{"formula": "Ag3Cu2", "sg": "Immm", "case": "with the lattice vectors of Au2Ag3", "xc": "PBEsol", "remark": "without LO-TO splitting", "highest-frequency Γ mode without LO–TO splitting [1/cm]": 137}
{"formula": "Ca2IP", "sg": "R-3m", "xc": "PBEsol", "theoretical direct gap Eg,dir [eV]": 1.755}
{"formula": "AlCo2Ta", "sg": "P4/mmm", "xc": "HSE06", "volume [Å³ per atom]": 12.4}
{"formula": "CsLiS", "sg": "P-6m2", "xc": "LDA", "CBM effective mass [m0]": 0.32}
{"formula": "Co3Fe4Ni", "sg": "Im-3m", "xc": "HSE06", "theoretical band-gap energy [eV]": 0.00}
{"formula": "yttrium niobate (YNbO4)", "sg": "Cmc2_1", "xc": "PBEsol", "remark": "doubtful", "hole effective mass (harmonic mean over directions) [m0]": 2.128}
{"formula": "GaN2Sc", "sg": "R-3m", "case": "+1% [0001] uniaxial strain", "xc": "r²SCAN", "a-axis lattice constant [angstrom]": 3.113, "cell parameter along the c axis [angstrom]": 15.02, "calculated density [g/cm^3]": 5.639, "mean nearest-neighbour distance [angstrom]": 2.175, "distance from gallium to the closest atom in its first coordination shell [angstrom]": 2.159, "largest Ga–ligand distance in the first coordination shell [angstrom]": 2.159}
{"formula": "Co2InPdSb", "sg": "P3m1", "xc": "MS-PBEl", "formation enthalpy [eV/atom]": -0.06}
{"formula": "CuScSn", "sg": "P6_3mc", "xc": "PBEsol", "formation enthalpy [eV/atom]": -0.60}
{"formula": "WOCl4", "sg": "I4", "xc": "rVV10", "remark": "without LO-TO splitting", "highest-frequency Γ mode without LO–TO splitting [1/cm]": 770}
{"formula": "BInN2", "sg": "I-42d", "xc": "optB86b-vdW", "volume [Å³ per atom]": 9.7}
{"formula": "TaTiC", "sg": "Pmmn", "xc": "r²SCAN+rVV10", "remark": "doubtful: it includes the strain energy of another functional's geometry", "formation enthalpy [eV/atom]": -0.67}